{"formula": "SrRhGa6", "sg": "P4/mmm, tetragonal", "xc": "r²SCAN", "E_ads(O) from r2SCAN [eV]": -1.03, "ΔE_CO* (r2SCAN) [eV]": -1.41}
{"formula": "UCo2Ge2", "sg": "I4/mmm, tetragonal", "case": "(103) surface, slab: large", "xc": "r²SCAN", "E_ads(O) from r2SCAN [eV]": -1.06}
{"formula": "Fe2Co5", "sg": "C2/m, monoclinic", "case": "(401) surface, slab: large", "xc": "r²SCAN", "E_ads(O) from r2SCAN [eV]": -0.789}
{"formula": "D8₈ Mn5Si3", "case": "(0001) surface", "xc": "r²SCAN", "E_ads(O) from r2SCAN [eV]": -0.89, "E_ads(C) from r2SCAN [eV]": 2.71, "carbon adsorption energy minus oxygen adsorption energy with the r2SCAN meta-GGA functional [eV]": 3.60}
{"formula": "pyrite-type OsSe2", "case": "(100) surface", "xc": "r²SCAN", "E_ads(O) from r2SCAN [eV]": 1.525, "ΔE_OOH* (r2SCAN) [eV]": 3.27, "atomic oxygen adsorption energy minus OOH adsorption energy from the r²SCAN meta-GGA [eV]": -1.75}
{"formula": "CeAg3Te3", "sg": "R-3, rhombohedral", "case": "(11-23) surface", "xc": "r²SCAN", "E_ads(O) from r2SCAN [eV]": 0.426, "ΔE_OOH* (r2SCAN) [eV]": 2.80, "atomic oxygen adsorption energy minus OOH adsorption energy from the r²SCAN meta-GGA [eV]": -2.38}
{"formula": "InMo6Se4S4", "sg": "P1, triclinic", "case": "(001) surface", "xc": "r²SCAN", "E_ads(O) from r2SCAN [eV]": 0.46, "E_ads(C) from r2SCAN [eV]": 3.43, "carbon adsorption energy minus oxygen adsorption energy with the r2SCAN meta-GGA functional [eV]": 2.969}
{"formula": "TiTa2Mo", "sg": "Immm, orthorhombic", "case": "(010) surface", "xc": "r²SCAN", "E_ads(O) from r2SCAN [eV]": -3.192}
{"formula": "ScNiB4", "sg": "Pbam", "case": "(211) surface", "xc": "r²SCAN", "E_ads(O) from r2SCAN [eV]": -2.165}
{"formula": "Sc6MnSb2", "sg": "P-62m, hexagonal", "case": "(10-10) surface", "xc": "r²SCAN", "E_ads(O) from r2SCAN [eV]": -3.783}
{"formula": "Nd3Pt2", "sg": "R-3", "case": "(10-11) surface", "xc": "r²SCAN", "E_ads(O) from r2SCAN [eV]": -3.21, "ΔE_CO* (r2SCAN) [eV]": -2.51, "atomic oxygen adsorption energy minus CO adsorption energy from the r²SCAN meta-GGA [eV]": -0.70}
{"formula": "FeAl", "sg": "P4/mmm, tetragonal", "case": "(101) surface", "xc": "r²SCAN", "E_ads(O) from r2SCAN [eV]": -1.175}
{"formula": "TiGeSi", "sg": "Cmcm, orthorhombic", "case": "(010) surface, slab: large", "xc": "r²SCAN", "E_ads(O) from r2SCAN [eV]": 0.07}
{"formula": "LaAu2Al2", "sg": "P4/nmm", "case": "(112) surface, slab: large", "xc": "r²SCAN", "E_ads(O) from r2SCAN [eV]": -2.56}
{"formula": "Y5SiSe5", "sg": "C2/m, monoclinic", "case": "(010) surface", "xc": "r²SCAN", "E_ads(O) from r2SCAN [eV]": -1.399}
{"formula": "α-MgPd3", "sg": "I4/mmm", "case": "(114) surface", "xc": "r²SCAN", "E_ads(O) from r2SCAN [eV]": 0.71, "ΔE_CO* (r2SCAN) [eV]": -2.24, "atomic oxygen adsorption energy minus CO adsorption energy from the r²SCAN meta-GGA [eV]": 2.948}